| crystal | system | theory | remark | result |
|---|---|---|---|---|
| ZB GaAs | Si-on-As substitution neighboring a missing As atom, N↑ − N↓ equivalent to 1 μB at q = -1 and 0 μB at q = -2, higher-lying local minimum at q = -1 | HSE06 | one charge is never the lowest (negative U); the pair isn't bound at some charges; one vibration describes it poorly; such values missed their lab check | HR factor, q = -1, starting at the q = -2 geometry 53; 1D effective phonon energy ħΩ, charge -1, -1/-2 CCD 9 meV; HR factor, q = -2, starting at the q = -1 geometry 40; 1D effective phonon energy ħΩ, charge -2, -1/-2 CCD 13 meV; free-to-bound emission linewidth at 0 K (hole capture in charge state -2) 0.09 eV |
| acetylacetone (enol) adsorbed on hydroxylated α-Al2O3(1-102), with 4.1 terminal OH and 4.1 bridging OH per nm² | coverage 0.82 per nm², reacted: split into C5H7O2 (on Al) and H (on O), 1 O-H bond opened | rev-vdW-DF2//r2SCAN+rVV10 | not checked against measurements; other products may be lower | reactive adsorption energy E_ads vs. gas-phase adsorbate (more negative = stronger binding) -1.56 eV |